{"formula": "hexagonal Rb2NaP", "sg": "P6_3/mmc", "xc": "B1WC", "cell volume per atom [Å3/atom]": 33}